With r2SCAN meta-GGA, we obtain for the (011) twin boundary in monoclinic HfO2 with Si substituted on a Hf site (substituting on the most compressed Hf site, charge 0, one solute atom per 1.13 nm²) (remark: not checked against measurements) a segregation energy from substitutional solution in the HfO2 bulk (negative when the solute is bound) of -0.49 eV.